formula	case	functional	remark	quadrupole coupling eQVzz/h of ⁵¹V [MHz]
silicon-I	vanadium interstitial defect, charge +2, spin 3/2, about Td symmetry, nucleus: V with 10 Si at 2.47 to 2.76 Å, part of the defect and with the most spin	r²SCAN on HSE06 geometries	not checked against measurements	0.00